First-principles data

compound, space group, system, functional, result
skippenite (Bi2Se2Te), No. 166, -, r²SCAN+D4, G-modulus 18 GPa; Young's modulus E 45 GPa
Fe2GaB2, I41/amd, (001) surface, r²SCAN, workfunction 4.8 eV